formula  symmetry  system  theory  remark  result
CaF2 (111)  -  ligand transfer F* + HBr → Br* + HF, which hands Br to a top Ca atom (originally bonded to 7 F), surface area of 1.52 nm² per cell  RPBE//r2SCAN+rVV10  not checked against measurements  reaction energy ΔE = E(separated products) − E(separated reactants) -0.01 eV; reaction energy before product desorption, relative to the separated reactants -0.10 eV; E_des(product) 0.10 eV
solid Ce(C13H28N3)3 (C13H28N3 has SMILES CC(C)N=C([N-]C(C)C)N(C(C)C)C(C)C)  -  molecular crystal, space group P21/c, Z = 4 in the primitive cell  rev-vdW-DF2  -  Ce-N bond length (avg.) 2.530 Å; minimum intermolecular H–H distance 2.08 Å; shortest intermolecular carbon–hydrogen contact distance 2.78 Å; minimum intermolecular C–C distance 3.46 Å
elementary step cyclo[CH(SiCl3)CHCHCHCH]* → cyclo[CH(SiCl2)CHCHCHCH]* + Cl* on tetragonal MoSi2(110) with mixed Mo/Si termination  -  -  r2SCAN+rVV10//rev-vdW-DF2  not checked against measurements  ΔE of reaction with adsorbates at infinite separation -1.35 eV
Ni_n cluster (n = 2) on silylated α-cristobalite SiO2(101) (OSiMe3 coverage 2.4 nm⁻², OH coverage 2.4 nm⁻²)  -  most stable configuration found, no reaction with the surface  DFT (PBEsol)  the same calculation in r2SCAN+rVV10 missed its lab check; may include a change of the surface itself; an atom lies within the surface; rests on an intact structure that is metastable against reacting with the surface  island binding energy per atom with respect to well-separated adatoms (> 0 if bound) -0.15 eV; reaction energy for cluster(N) → cluster(N−1) + isolated adatom, all adsorbed -0.30 eV
sphalerite (zinc sulfide)  -  phosphorus incorporated on the sulfur sublattice, charge +3, C1 symmetry, local vibrational mode: the highest of 4 found about its light atoms, mainly a stretch of S-P  RPBE at r2SCAN's lattice  the defect has a further local mode, which wasn't calculated; the cell may be too small  ω_harm (64-site cell, 1 k-point) 430 cm-1
bilayer of MoSSe (Se-Mo-S from the bottom) on MoSSe (S-Mo-Se from the bottom) with its upper layer shifted 1/6 of the cell's long diagonal from AbA AbA stacking  -  under a vertical pressure of 4 GPa, sites lettered from the bottom, anions in capitals, AbA BcB is at 1/3  r2SCAN+rVV10  not checked against measurements  relative enthalpy ΔH with respect to AbA BcB stacking 110.11 meV per unit cell; vdW gap d_vdW (atomic plane to atomic plane) 3.249 Å; electrostatic potential offset between vacuum plateaus (top minus bottom) -14.8 mV
the aqueous oxidation of the Si-H bond of SiH(GeH3)2-H (a cluster model of SiGe) by peracetic acid  -  3 further explicit waters, etchant at 1 mol/L, one-step oxidation  PBE0-D3(BJ)/SMD//B3LYP-D4  this method missed its lab check; the change with temperature is unreliable; another saddle is lower in this method  log10 of the reaction rate per bond in 1/s from the Eyring equation at 80 °C with 1 M etchant -6.4
bixbyite indium oxide  Ia-3  selenium incorporated on the oxygen sublattice, total magnetic moment 1 μB for q = +5 and 0 μB for q = +4  r2SCAN meta-GGA  it has rearranged away from the named sites; one charge is never the lowest (negative U); an unsure charge correction; one charge would lose its carrier to a band; the host also self-traps holes; from an extrapolated curve; such barriers missed their lab check, and real ones can be far lower  Marcus barrier for hole capture in charge state +4 0.54 eV